Calculations on the (010) facet of C1 Ge3 Si3 Sn1 (space group Cm, No. 8) (9.5 Å thick film) with PBE yield a vacuum work function of 4.54 eV.
With LDA, we obtain for a slab model of the (100) surface of CoPd intermetallic (slab thickness ca. 8 Å, Miller indices {110} referred to the underlying cubic lattice) a vacuum work function of 4.89 eV.
Calculations on the (001) facet of tellurium (Te) (space group Pm-3m, No. 221) (6.4 Å thick film) with r2SCAN yield a vacuum work function of 4.75 eV. In the lab, Te (hexagonal, P3121) shows a work function of 4.95 eV.
Calculations on the (111) facet of fluorite-type cobalt disilicide (15.3 Å thick film) with RPBE yield a vacuum work function of 5.00 eV. When CoSi2 (Fm-3m) is measured, the work function is 4.4 eV.